| Crystal | Symmetry | Functional | Plasma frequency ω_p [eV] | rms electron group velocity at E_F [×10⁵ m/s] | ρ_0λ product [×10⁻¹⁶ Ω m²] | Plasma frequency along the direction where it is lowest [eV] | ħω_p (max) [eV] | Resistivity–mean free path product along the best axis [×10⁻¹⁶ Ω m²] |
|---|---|---|---|---|---|---|---|---|
| orthorhombic ZrPt₆Zn₅ | Cmmm | r²SCAN | 4.92 | 8.08 | 17.1 | 3.21 | 6.35 | 10.3 |
| tetragonal Hf₃Ru₂Cu | P4/mmm | r²SCAN | 4.07 | 4.72 | 15.3 | 3.47 | 4.35 | 13.7 |
| SrRhSb | P21/c | r2SCAN+rVV10 | 1.99 | 3.88 | 51.3 | 1.55 | 2.25 | 41.3 |
| tetragonal ScPdIn₂ | I4/mmm | r²SCAN | 4.65 | 5.22 | 12.8 | 4.57 | 4.79 | 12.8 |
| monoclinic Sc₂Ni₂Zn₃ | C2/m | r²SCAN | 4.36 | 4.53 | 12.5 | 2.85 | 5.36 | 8.65 |
| ScCu4 | I4/m | r²SCAN | 4.68 | 6.02 | 14.3 | 4.51 | 5.01 | 12.5 |
| ScCoGa | P-62m | r²SCAN | 2.05 | 2.09 | 26.7 | 1.98 | 2.18 | 24.5 |
| Sc5SbTe4 | I4/m | r2SCAN+rVV10 | 4.36 | 5.18 | 14.1 | 4.23 | 4.62 | 13.1 |